DFT results

With PET-OMat-S (machine-learned potential), we obtain for Hf$_{2}$ZrTaN$_{4}$ (Cmmm) (remark: without LO-TO splitting) a highest phonon wavenumber at q = 0 (without LO–TO splitting) of 520 cm^-1.
Calculations on a 2D sheet of HfSeTe with hybrid DFT (HSE06) (remark: doubtful) yield a valence band maximum below the vacuum level of 5.84 eV.
Calculations on RuMnPtNi (Pmmm) with SevenNet-0 (machine-learned potential) yield a K$_{0}$ of 198 GPa.
Calculations on CrTaS$_{2}$Se$_{2}$ (P3m1) with r2SCAN+rVV10 yield a volume of 19.3 Å³ per atom.